Si(110), H-capped at every top Si atom, with Br in place of 2.4 H per nm², removal of one surface atom as SiBr2(g), 1.25 nm² surface cell by r2SCAN+rVV10 (remark: not checked against measurements; an upper bound) -> lowest removal energy found among the sites, with any ligands supplied by the surface 5.38 eV